DFT results

## Pb₃SnSe₃Te (R3m), -3% biaxial strain in the (0001) plane
B1WC results
remark: doubtful: the result may owe much to the strain of another method's geometry
calculated bandgap: 0.19 eV

## VNi5 (C2/m)
MEAM (force field) results
remark: without LO-TO splitting
highest phonon wavenumber at q = 0 (without LO–TO splitting): 443 1/cm

## FeCoSn₂Si₂ (C2)
DFT-PBEsol results
polycrystalline transverse sound velocity: 3.278 km/s
θD^el: 441.8 K

## Hf₂Sn (I4/mmm)
HISS results
bulk modulus: 125 GPa

## B7PSb6 (I-4m2)
DFT-PBEsol results
bulk modulus: 112 GPa

## Zr₃NbZn₂ (P4/mmm)
hybrid DFT (HSE06) results
calculated bandgap: 0.00 eV

## ordered Y₃Al₀.₅Ga₀.₅N (Fm3̄m), +6.75% shear strain between [110] and [001]
hybrid DFT (HSE06) results
calculated bandgap: 0.00 eV

## TlRhF₆ (R3̄)
DFT (r2SCAN) results
remark: without LO-TO splitting
highest phonon wavenumber at q = 0 (without LO–TO splitting): 524 1/cm

## Ba₂CrNbO₆ (Fm3̄m)
DFT (r2SCAN) results
remark: not the ground state; doubtful
reciprocal of the direction-averaged inverse hole effective mass: 2.909 m0

## Ti₂TaVC₄ (P2/m)
MS0 results
remark: doubtful: it includes the strain energy of another functional's geometry
formation energy: -0.69 eV atom⁻¹

## Cu₂Si₂S₃O₃ (Pmm2)
HSE06+D3(BJ) results
maximum local spin moment: 0.611 μ_B

## Ba3Sc2ZrO9 (P-3m1)
DFT (LDA) results
density of states within about 0.4 eV of the Fermi energy: 0.792 states/eV per atom

## ordered In₀.₈Al₀.₂As (I4̄), on the lattice of In4AlP5
hybrid DFT (HSE06) results
calculated Eg^dir: 1.492 eV

## Rb2VMnF6 (Fm-3m)
hybrid DFT (HSE06) results
net magnetic moment μ: 0.20 μ_B/atom

## CdHgBe2Te4 (P3m1)
DFT (r2SCAN) results
a: 4.278 Å
unit-cell parameter c: 14.50 Å
volumetric mass density: 6.080 g cm⁻³
nearest-neighbor distance averaged over all atoms: 2.584 Å

## 4H-Ge (P63/mmc), +1.2% biaxial strain in the (11-20) plane
GFN1-xTB (tight binding) results
remark: without LO-TO splitting
highest phonon wavenumber at q = 0 (without LO–TO splitting): 226 1/cm
measured: unstrained Ge (diamond, Fd-3m): highest zone-centre phonon = 300.6 cm⁻¹ (Raman)